| crystal | symmetry | system | theory | remark | resistivity ρ at 300 K [μΩ·cm] |
|---|---|---|---|---|---|
| Ba-Cu-Sn compound BaCu2Sn | R-3m | keeping the BaAu2Sn lattice | DFT (r2SCAN) | - | 45.9 |
| TiPt5P | P4/mmm | - | DFT (PBEsol) | - | 61.1 |
| Li-Ga compound Li3Ga | Fm-3m | - | DFT (r2SCAN) | doubtful: two programs disagree under PBEsol | 14.4 |
| Ta-Zn-Ga compound Ta2ZnGa3 | R-3m | - | DFT (r2SCAN) | - | 15.9 |
| ruthenium boride (Ru2B3) | P63/mmc | - | DFT (r2SCAN) | - | 5.2 |
| Mg-Pt-In compound MgPt2In | P4/mmm | - | DFT (PBEsol) | - | 3.7 |
| strontium silver silicide (Sr2AgSi) | Amm2 | - | DFT (r2SCAN) | - | 57.1 |
| Ti-Ag-Cu compound TiAgCu4 | F-43m | - | DFT (PBEsol) | - | 58.3 |
| Ti-W-Ru-Al compound TiWRu4Al2 | P4/mmm | - | DFT (r2SCAN) | doubtful | 30.3 |
| HfTaMo2 | P4/mmm | - | DFT (PBEsol) | - | 13.1 |
| CuPdP | F-43m | - | DFT (r2SCAN) | - | 17.3 |
| ZrTa2SiC2 | P63mc | - | DFT (r2SCAN) | - | 19.6 |
| zirconium vanadium silicide (Zr2VSi2) | P4/mbm | keeping the Nb2VSi2 lattice | DFT (PBEsol) | - | 13.2 |
| silver lanthanum silicide (Ag2LaSi2) | P4/mmm | - | DFT (r2SCAN) | - | 15.0 |
| Sc-Ni-Al compound Sc2NiAl8 | P4/mmm | - | DFT (r2SCAN) | - | 9.8 |
| La-Cu-Ga-Al compound LaCuGaAl2 | Imm2 | - | DFT (PBEsol) | - | 15.4 |
| Au-Ni-In compound Au2NiIn | I-4m2 | - | DFT (r2SCAN) | - | 11.9 |
| ZnNb2B6 | P6/mmm | - | DFT (PBEsol) | - | 15.5 |
| L12 ZrRh3 | - | - | DFT (PBEsol) | - | 11.5 |
| vanadium tungsten nitride (VW2N3) | Cm | keeping the TaW2N3 lattice | DFT (r2SCAN) | - | 32.3 |
| Ni-Cu-Zn compound NiCu6Zn | P4/mmm | - | DFT (r2SCAN) | - | 4.1 |
| SrCa3Cu | Pm-3m | on the lattice of SrCa3Pt | DFT (r2SCAN) | - | 22.2 |
| tantalum niobium silicide (TaNb2Si2) | P4/mbm | - | DFT (r2SCAN) | - | 45.7 |
| Mg-Ir-Al compound Mg2IrAl3 | R-3m | - | DFT (r2SCAN) | - | 20.8 |